Computed values

[r2SCAN+rVV10] free-standing hexagonal BN monolayer with one N atom replaced by Pt (remark: depends on the cell's size; a lower bound, as the guest's own compounds aren't counted; not checked against measurements): formation energy when neutral (B-rich, with Pt from fcc Pt) = 3.94 eV, formation energy when neutral (N-rich, with Pt from fcc Pt) = 6.63 eV
[rev-vdW-DF2] substitutional C on the S site in freestanding 1T-ZrS2 monolayer (remark: the same atoms are lower as another defect; a lower bound, as the guest's own compounds aren't counted; not checked against measurements): formation energy when neutral (Zr-rich, with C from graphite) = 2.47 eV, formation energy when neutral (S-rich, with C from graphite) = 4.82 eV